[PBEsol] Ba2H3I [P-3m1, no. 164], (11-20) surface plane, film thickness 6.7 Å: E_surf = 0.43 J/m2